With GGA-PBEsol, we obtain for Ag12Al5Sn (P-62m) an energy of formation of -0.08 eV/atom. Calculations on Ga$_{2}$In$_{2}$S$_{3}$Te (Pm) with GGA-PBEsol yield an energy of formation of -0.45 eV/atom. With WC, we obtain for Au$_{3}$Cr (I4/mmm) (remark: doubtful: it includes the strain energy of another functional's geometry) an energy of formation of 0.03 eV/atom. With r²SCAN, we obtain for Y4PSe2S (P2/m) an energy of formation of -2.13 eV/atom. Calculations on Cd$_{2}$SSe (R$\bar{3}$m) with SOGGA yield an energy of formation of -0.48 eV/atom. Calculations on Ba₄Cu₄TeSSe₄ (P1̄, No. 2) with MS2 (remark: doubtful: it includes the strain energy of another functional's geometry) yield an energy of formation of -1.12 eV/atom. Calculations on ZrFe6Ge4Si2 (P6/mmm) with HSE (remark: doubtful: this method may have relaxed the cell to another structure than the given one) yield an energy of formation of -0.19 eV/atom. Calculations on Sc5Ag4Cd (P4/mmm) with r2SCAN+SOC yield an energy of formation of -0.30 eV/atom. With MACE-MPA-0 (machine-learned potential), we obtain for TaZr$_{3}$C$_{2}$ (C2/m) an energy of formation of -0.60 eV/atom. Calculations on Fe2P-type Pt$_{2}$Ge with SCAN+rVV10 yield an energy of formation of -0.42 eV/atom. Calculations on SnGe$_{3}$Si$_{6}$ (Imm2) with PET-MAD-S 1.6 (machine-learned potential) yield an energy of formation of 0.04 eV/atom. Calculations on Au$_{8}$Fe (I4/mmm) with r²SCAN (remark: doubtful: it includes the strain energy of another functional's geometry) yield an energy of formation of 0.06 eV/atom.